Computed values

Calculations on NiPdSn (No. 131) with PET-OMat-S (machine-learned potential) yield a formation energy per atom of -0.24 eV atom⁻¹. Calculations on LiLuAg2P2 (P-3m1) with vdW-DF2 (remark: doubtful: it includes the strain energy of another functional's geometry) yield a formation energy per atom of -0.47 eV atom⁻¹. With PET-OMat-S (machine-learned potential), we obtain for SrPtSb-type AsBaPt a formation energy per atom of -0.96 eV atom⁻¹. Calculations on InLaPt4 (No. 216) with r²SCAN+SOC yield a formation energy per atom of -0.86 eV atom⁻¹. Calculations on titanium orthosilicate (TiSiO4) (No. 119) with DFT-LDA yield a formation energy per atom of -3.10 eV atom⁻¹. Calculations on F5HgNa2 (No. 123) with r2SCAN meta-GGA yield a formation energy per atom of -1.85 eV atom⁻¹. With r²SCAN+D3(BJ), we obtain for Sc3In2GaN6 (P3m1) a formation energy per atom of -1.10 eV atom⁻¹. With PET-MAD-S 1.6 (machine-learned potential), we obtain for Au2HPS4 (No. 1) a formation energy per atom of -0.17 eV atom⁻¹. With PET-OMAD-S (machine-learned potential), we obtain for BePRb (No. 194) a formation energy per atom of -0.38 eV atom⁻¹. Calculations on FeHf2MnRu4 (No. 139) with PET-OMat-S (machine-learned potential) yield a formation energy per atom of -0.30 eV atom⁻¹. With HSE06 hybrid DFT, we obtain for Al5As5GaN (No. 156) a formation energy per atom of -0.50 eV atom⁻¹. Calculations on AsIn3P2 (No. 21) with DFT-LDA yield a formation energy per atom of -0.21 eV atom⁻¹. Calculations on GaInLaY (No. 99) with r2SCAN meta-GGA yield a formation energy per atom of -0.64 eV atom⁻¹. With WC, we obtain for ordered Hf1.5Ti1.5In (No. 21) a formation energy per atom of -0.16 eV atom⁻¹. With r2SCAN meta-GGA, we obtain for lanthanum tantalate (LaTaO4) (No. 12) a formation energy per atom of -3.39 eV atom⁻¹. With WC, we obtain for BaIn3Mg (No. 107) a formation energy per atom of -0.38 eV atom⁻¹. Calculations on NNbV2 (No. 12) with r²SCAN+SOC yield a formation energy per atom of -0.83 eV atom⁻¹. Calculations on YFe2SiP (I4mm) with vdW-DF-cx (remark: doubtful: it includes the strain energy of another functional's geometry) yield a formation energy per atom of -0.97 eV atom⁻¹. With revTPSS, we obtain for N3NbVZr (No. 156) (remark: doubtful: it includes the strain energy of another functional's geometry) a formation energy per atom of -1.22 eV atom⁻¹. Calculations on HfS4Sr2 (No. 139) with DFT (PBEsol) yield a formation energy per atom of -1.87 eV atom⁻¹. Calculations on MoNi2Ti3 (No. 123) with DFT-LDA (remark: doubtful: it includes the strain energy of another functional's geometry) yield a formation energy per atom of -0.30 eV atom⁻¹. Calculations on AgCu4In (F-43m) with SevenNet-0 (machine-learned potential) yield a formation energy per atom of 0.00 eV atom⁻¹. With TPSS, we obtain for GaKSe3 (No. 36) (remark: doubtful: it includes the strain energy of another functional's geometry) a formation energy per atom of -0.60 eV atom⁻¹. Calculations on Ca4N2HI (R-3m) with PET-OMat-S (machine-learned potential) yield a formation energy per atom of -1.02 eV atom⁻¹. Calculations on GaSn2 (No. 12) with r2SCAN meta-GGA yield a formation energy per atom of 0.23 eV atom⁻¹. With HSE06 hybrid DFT, we obtain for InPSn (No. 216) a formation energy per atom of 0.48 eV atom⁻¹. Calculations on Ba2LuFeO6 (Fm-3m) with r2SCAN meta-GGA (remark: not the ground state) yield a formation energy per atom of -2.74 eV atom⁻¹. Calculations on AsS4Sc4 (No. 87) with optB86b-vdW yield a formation energy per atom of -1.93 eV atom⁻¹. Calculations on CaCuGe2Pd (No. 119) with LAK yield a formation energy per atom of -0.45 eV atom⁻¹. With r2SCAN meta-GGA, we obtain for CGe5Si2 (No. 25) a formation energy per atom of 0.25 eV atom⁻¹. Calculations on CaBiO2Cl (P21/m) with SevenNet-0 (machine-learned potential) yield a formation energy per atom of -2.09 eV atom⁻¹. With SCAN+rVV10, we obtain for PbS2Sn (No. 38) a formation energy per atom of -0.55 eV atom⁻¹.